DFT results

Experimentally, unstrained InGaZnO4 (R-3m) has a band gap of 3.5 eV (single crystal). We ran PBEsol on IGZO [R3m] (uniaxial [0001] strain of -1%) and found that its computed energy band gap is 1.21 eV.
We ran r2SCAN on Sn2AsS [R-3m] (-2.4% uniaxial strain along [11-20]) and found that its computed energy band gap is 0.00 eV.
When Ti₂YS [R3m] (at the lattice parameters of Ti₂InS) is calculated with HSEsol, the computed energy band gap is 0.00 eV.
When Ga₃AlP₂As₂ [Fmm2] is calculated with HSE06, the computed energy band gap is 1.91 eV.